At the GGA-PBEsol level, the (110) face of BaPdZnSb2 (barium palladium zinc antimonide) (P4/nmm, No. 129) (7.1 Å thick) shows a mean distance to the nearest neighbour of 2.832 Å, a distance between the film's outermost nuclei of 4.992 Å and a shortest distance between two atoms of 2.600 Å.
According to HISS, Zn_Al (next to 6 Al, 2 Fe and 4 La) in LaFeAl4 intermetallic (Pmma, No. 51) (1 in every 16 substituted) has a density of states within about 0.4 eV of the Fermi level of 0.353 states/eV per atom.
According to GFN1-xTB (tight binding), SnC6Si (I-4) has a mean electron effective mass of 0.77 electron masses.
At the mBEEF level, Y6Mn2Al2PS13 (P1) (remark: not the ground state) shows a largest spin moment on one atom of 4.213 μB.
According to r²SCAN, SrZn2AlSi (strontium zinc aluminum silicide) (I4mm, No. 107) has a lattice constant a of 4.290 Å and a lattice constant c of 10.77 Å.
At the GGA-PBEsol level, the (100) face of Sr2Pt2In intermetallic (C2/c, No. 15) (9.9 Å thick) shows a surface energy of 0.90 J/m².
According to r²SCAN, Se_P (site 3 of 10) in BaSi7P10 (P1, No. 1) (1 in every 20 substituted) has a lattice constant a of 6.211 Å, a lattice constant b of 8.109 Å, a lattice constant c of 8.228 Å, a mean distance from the doped site to its 3 nearest neighbours of 2.432 Å and a change in volume per atom of 0.178 %.
At the GGA-PBEsol level, LiLaAg2P2 (lithium lanthanum silver phosphide) (P-3m1, No. 164) shows a lattice constant a of 4.261 Å, a lattice constant c of 6.917 Å, a density of 6.465 g/cm³, a mean distance to the nearest neighbour of 2.645 Å and a shortest distance between two atoms of 2.544 Å.